First-principles data

[r2SCAN on HSE06 geometries] 3C-silicon carbide, v(C)–P(Si), 3C, q = 0, S = 1/2, approx. Cs point group: total spin population on the C atoms = 0.27 electrons, total spin population on the P atoms = 0.01 electrons, total spin population on the Si atoms = 0.71 electrons